Simulation summary

Task: estimate the HSE06 hybrid DFT result for AlGaIn₂N₄ in Amm2, No. 38.
Answer: longest Ga–X distance (X = first-shell neighbor) 1.977 Å